## BaSiN$_{2}$ [Cmce, No. 64]
GGA-PBEsol results
E$_{f}$: -1.29 eV/atom

## Rb$_{3}$LuCl$_{6}$ [R$\bar{3}$, No. 148]
LDA results
E$_{f}$: -2.30 eV/atom

## MgAgIn [F$\bar{4}$3m, No. 216]
r²SCAN results
E$_{f}$: -0.12 eV/atom

## Cd2Hg2SeSTe2 [Pm]
HSE results
E$_{f}$: -0.44 eV/atom